DFT (r2SCAN) run on PtCd2 (space group Fm-3m) finished: volume = 21.6 Å^3/atom
DFT (PBEsol) run on N4 Ti2 V1 Zr1 (space group R3m, rhombohedral) finished: volume = 9.7 Å^3/atom
hybrid DFT (HSE06) run on GaAlNSb (space group P3m1) finished: frequency of the lowest Γ-point optical mode (negative values denote imaginary frequencies) = -34.78 1/cm
PBEsol+DMFT run on Hf2 O1 Ti2 (space group P4/mmm, tetragonal), -1% strain applied along the [110] axis finished: max. long-lived d moment (PM state) = 0.137 μ_B, max. d-shell μ_inst = 1.600 μ_B, m*/m_band = 1.131
HISS run on Al1 S3 Si1 (space group P-31m, trigonal) finished: elastic-constant Debye temperature T_D = 544.2 K
PET-OMat-S (machine-learned potential) run on Co1 Fe1 Si2 Sr1 (space group I-4m2, tetragonal), (001) biaxial strain, ε = +2.25% finished: strain energy = 10.95 meV/atom, mean in-plane stress (negative in compression) = 4.510 GPa
SOGGA11 run on Br2 Cl1 Sb1 (space group P1, triclinic) finished: calculated VBM–CBM gap = 3.19 eV
hybrid DFT (HSE06) run on Mg3RhGa2 (space group Immm), -1% uniaxial strain along [100] (remark: doubtful: it relaxed to a cell whose proportions differ from the given one's by over 8%) finished: density of states N(E) averaged over approximately E_F ± 0.2 eV = 0.340 states/eV per atom, strain energy = 0.462 meV/atom, stress along the uniaxial loading direction (positive for tension) = -0.924 GPa